First-principles data

Compound & Space group & System & Theory & Remark & Result \\
\hline
copper gallium diselenide (CuGaSe2) & P63/mmc & +3% biaxial strain in the (0001) plane, other dimensions held & PBEsol & - & ΔE vs. the undeformed cell 12.47 meV per atom; average in-plane stress (tensile positive) 2.832 GPa \\
GeSiCSn & Pmn21 & +3% uniaxial strain along [100] & PBEsol & doubtful & ΔE vs. the undeformed cell 6.207 meV per atom \\
Cu3TeS3Cl & R3m & +3% shear strain between [1-100] and [11-20] & PET-OMat-S (machine-learned potential) & - & ΔE vs. the undeformed cell 1.419 meV per atom; τ 0.723 GPa \\
Ti4LaSr2NaO12 & P-42m & +1.6% biaxial strain in the (001) plane & r2SCAN+D3(BJ) & - & ΔE vs. the undeformed cell 6.129 meV per atom; average in-plane stress (tensile positive) 5.215 GPa \\
SiGe & Pmna & +3% shear strain between [100] and [010] & PW91 & - & ΔE vs. the undeformed cell 2.563 meV per atom; τ 1.238 GPa \\
α-quartz silica & P3121 & -1% biaxial strain in the (0001) plane & MS2 & - & ΔE vs. the undeformed cell 1.101 meV per atom; average in-plane stress (tensile positive) -0.886 GPa \\
titanium dioxide (TiO2) & P6222 & -1.5% biaxial strain in the (11-20) plane & Buckingham (force field) & - & ΔE vs. the undeformed cell 1.692 meV per atom; average in-plane stress (tensile positive) -0.815 GPa \\
WMoS4 & - & sheet, +1.5% uniaxial strain in its plane, at right angles to a shortest lattice vector & GFN1-xTB (tight binding) & - & ΔE vs. the undeformed cell 2.632 meV per atom; uniaxial stress (tension positive) 1.691 N/m \\
HfMgSi2O7 & C2 & +1.5% uniaxial strain along [010] & PBE & - & ΔE vs. the undeformed cell 1.239 meV per atom; uniaxial tensile stress (negative in compression) 2.433 GPa \\
sinoite (disilicon dinitride oxide) & - & +1.5% shear strain between [001] and [100] & PET-OMat-S (machine-learned potential) & - & ΔE vs. the undeformed cell 0.513 meV per atom; τ 0.894 GPa \\
InZr2C MAX phase & - & -1.5% biaxial strain in the (0001) plane & MACE-MPA-0 (machine-learned potential) & - & ΔE vs. the undeformed cell 7.177 meV per atom; average in-plane stress (tensile positive) -4.261 GPa \\
Y2TaNbO8 & C2 & +1.2% uniaxial strain along [100] & PBEsol & - & ΔE vs. the undeformed cell 0.891 meV per atom; uniaxial tensile stress (negative in compression) 2.102 GPa \\
delafossite CuLaO2 & - & +0.75% biaxial strain in the (0001) plane & r2SCAN & - & ΔE vs. the undeformed cell 1.080 meV per atom; average in-plane stress (tensile positive) 1.262 GPa \\
VMo4Si10 & I4/mmm & +1.6% uniaxial strain along [001] & PET-OMAD-S (machine-learned potential) & - & ΔE vs. the undeformed cell 4.297 meV per atom; uniaxial tensile stress (negative in compression) 6.410 GPa \\
cadmium telluride (CdTe) & P6422 & -2% uniaxial strain along [0001] & PBEsol & - & ΔE vs. the undeformed cell 1.512 meV per atom; uniaxial tensile stress (negative in compression) -0.626 GPa \\
Ni5PtFe2 & Pmmm & -3% biaxial strain in the (001) plane, other dimensions held & EAM (force field) & - & ΔE vs. the undeformed cell 25.93 meV per atom; average in-plane stress (tensile positive) -13.17 GPa \\